DFT results

crystal	system	functional	remark	result
MnSb(10-10)/Zr3Al3C5(0001) interface	-	r2SCAN+rVV10	-	work of separation per unit area 1.61 J/m²; minimum distance across the interface d_min 2.71 Å; work function of the film minus that of the substrate 1.89 eV
Hf3Ge2(100)/Ta3I7(001) interface	-	r2SCAN+rVV10	this method failed a lab check: work of separation	work of separation per unit area 0.93 J/m²
Mo(110)/ThO2(111)	-	r2SCAN+rVV10	this method failed a lab check: a work of adhesion's change between two substrates	interface separation energy 1.55 J/m²; work of adhesion (lesser of the work of separation and twice the metal surface energy) 1.55 J/m²; contact angle (CA) 123 deg
a-SiO1.22N0.52 deposited on Si	-	dielectric-dependent PBE0	a learned potential made the glass; this method failed its lab check	computed insulator band gap 6.575 eV
SrSn0.5Ti0.5O3/KNb0.5Sb0.5O3 on SrTiO3(001)	-	a dielectric-dependent hybrid with spin–orbit coupling	this method failed a lab check: barrier for electrons	conduction band offset Ec(second layer) − Ec(first layer) -0.501 eV
Nb3In in contact with O-terminated diamond(111)	-	DFT (r2SCAN)	-	interface energy -4.00 J/m²
CaPb3 on Si(001)	-	DFT (r2SCAN)	-	interface energy 0.68 J/m²
1T-TaS2–ML HfSe2 interface	-	r2SCAN+rVV10	-	unrelaxed work of adhesion 0.272 J/m²; interlayer spacing at the contact 3.276 Å; contact work function 5.185 eV
CaZrO3(010) with a SrPd5(10-10) overlayer	-	r2SCAN+rVV10 with HSE06 band edges	this method failed a lab check: a barrier's change between two metals on one substrate	Schottky barrier height for electrons 1.71 eV; Schottky barrier height for holes 3.92 eV
interfacial antimony impurity on silicon lattice sites, CoSi2(001) on Si(001), with half a monolayer of cobalt	1.69×10¹⁴/cm²	hybrid DFT (HSE06)	an idealized interface; the same calculation in r2SCAN failed its lab check	barrier height for electrons (ΦB,n) 0.80 eV; Schottky barrier height for holes 0.36 eV
tetragonal MoO2(100)/TeO3(01-12) interface	-	r2SCAN+rVV10	this method failed a lab check: work of separation	work of separation per unit area 2.44 J/m²
monolayer PbI2 on Td-WTe2	-	r2SCAN+rVV10	-	unrelaxed work of adhesion 0.196 J/m²; interlayer spacing at the contact 3.573 Å; contact work function 4.589 eV; ΔE_vac on adding the sheet -0.029 eV
Ni(111) on W2C(101) (ζ-Fe2N structure)	-	r2SCAN+rVV10	-	metal–substrate distance 1.64 Å
CuGa2 on Ga2AsSb(110)	-	DFT (r2SCAN)	-	interface energy 0.61 J/m²
Ta(110)/TiO2(101) [I4_1/amd] interface	-	r2SCAN+rVV10	this method failed a lab check: work of separation	work of separation per unit area 2.29 J/m²
Cd(0001) on ZrO2(111) (baddeleyite structure)	-	r2SCAN+rVV10	-	metal–substrate distance 2.32 Å
Fm-3m CoSi2(111) on I-42d CuAlSe2(101)	-	r2SCAN+rVV10	-	minimum distance across the interface d_min 2.25 Å; interfacial dipole energy 0.50 eV
Zn substituting for In at the TiN(001)/InP(001) interface	0.72×10¹⁴/cm²	DFT (r2SCAN)	a nearly equal site gives another shift; the Fermi level reaches a band edge; an idealized interface; this method failed its lab check on Si and Ge	n-SBH shift relative to the undoped interface 0.39 eV
La2Ni3 in contact with ZnS(001)	-	DFT (r2SCAN)	-	interface energy -2.31 J/m²
Nb(110)/YF3(010)	-	r2SCAN+rVV10	this method failed a lab check: a work of adhesion's change between two substrates	interface separation energy 0.70 J/m²; work of adhesion (lesser of the work of separation and twice the metal surface energy) 0.70 J/m²; contact angle (CA) 136 deg
HfSi(210)/Ta2Te3(20-1) interface	-	r2SCAN+rVV10	-	work of separation per unit area 0.72 J/m²; minimum distance across the interface d_min 2.87 Å; work function of the film minus that of the substrate -0.60 eV
FePd(100)/tetragonal HfO2(100) interface	-	r2SCAN+rVV10	this method failed a lab check: work of separation	work of separation per unit area 2.15 J/m²
Nb2B3(010)/Ir2Si(001) interface	-	r2SCAN+rVV10	-	work of separation per unit area 4.84 J/m²; minimum distance across the interface d_min 2.26 Å; work function of the film minus that of the substrate -1.02 eV
CuInTe2(001)/ZnCl2(010) interface	-	r2SCAN+rVV10	-	work of separation per unit area 0.79 J/m²; minimum distance across the interface d_min 2.56 Å; interfacial dipole energy -0.78 eV